Computed values

Mg in Cu at 400 K was studied in DFT (r2SCAN), where its ΔG_seg at grain boundaries equals -0.484 eV, its lowest site segregation energy ΔE_seg equals -0.618 eV and its volume misfit of the solute atom equals 5.379 Å3.